When the (110) surface of Zr3Fe in P4/mmm (9.0 Å film) is calculated with r2SCAN meta-GGA (remark: doubtful), the maximum atom-resolved spin moment is 1.762 μ_B.